{"formula": "cubic ordered CdTe0.75S0.25", "sg": "P-43m, No. 215", "xc": "WC", "remark": "doubtful: it includes the strain energy of another functional's geometry", "CdTe–CdS mixing energy (F-43m endmembers as reference) [meV atom⁻¹]": 26.39}
{"formula": "Cd2TeS", "sg": "P-4m2", "xc": "WC", "remark": "doubtful: it includes the strain energy of another functional's geometry", "CdTe–CdS mixing energy (F-43m endmembers as reference) [meV atom⁻¹]": 38.07}